With HSE06 ΔSCF on r²SCAN+rVV10 geometries, we obtain for an F atom (bonded to Hf of the surface; accepting an H bond from O) of reacted F2 (split into 2 × F (on Hf)) on hydroxylated monoclinic HfO2(001), with 7.6 bridging OH per nm² (coverage 0.95 per nm²) (remark: its lab check passed, but had no case like this; other products may be lower) a BE(F 1s) relative to E_vac of the surface prior to adsorption (single-line experimental calibration) of 689.24 eV.